First-principles data

At the LAK on r2SCAN geometries level, an H atom (neighbours Ga at 1.53 Å (which has 3 O); nearest O at 2.75 and 2.85 Å) at an O vacancy holding one H (charge -1; as H on metal; the missing O was bonded to 1 In, 1 Ga and 1 Zn; nearest metals In at 2.0 Å, Zn at 2.0 Å, Ga at 2.0 Å, Ga at 3.0 Å and Zn at 3.7 Å) in low-density amorphous InGaZnO<sub>4</sub> (4.75 g/cm³) (remark: such values missed their lab check, which had only other elements; a learned potential made the glass; it may ionize in a larger cell; metals trap two of the electrons, and in HSE06 such forms are almost never as stable as charge +1) shows a C_Q (e²qQ/h) of ²H of 0.087 MHz and an EFG asymmetry parameter η of 0.06.